Simulation summary

formula	space group	functional	remark	result
TaSn4S8Se2	P3m1	OFR2	doubtful: it includes the strain energy of another functional's geometry	ΔHf -0.6 eV/atom
H₂Zn₂O₃	P-3m1, No. 164	BEEF-vdW	-	elastic stiffness constant C33 28.77 GPa; elastic stiffness constant C44 10.18 GPa; Poisson's ratio (Voigt–Reuss–Hill average) 0.287
TiW₂NiSi₄	Pm, No. 6	PET-OMat-S (machine-learned potential)	doubtful: it relaxed to a cell whose proportions differ from the given one's by over 8%	volume 14 Å^3/atom
NiAuCuIn	P4222	r²SCAN-L	-	electronic DOS in a window of about ±0.4 eV centered on the Fermi energy 0.418 states/eV per atom
TiMoS₂Te₂	P-6m2, No. 187	optPBE-vdW	-	ΔHf -0.7 eV/atom
CoAl₂	I4/mmm, No. 139	r2SCAN	doubtful: a missing or small moment may come from starting with too little spin, or none	volume 13 Å^3/atom
Zr4B3C	Pm-3m	PBEsol	-	B0 184 GPa
Al₄GaAs₅	I-4, No. 82	PET-MAD-S 1.6 (machine-learned potential)	-	volume 23 Å^3/atom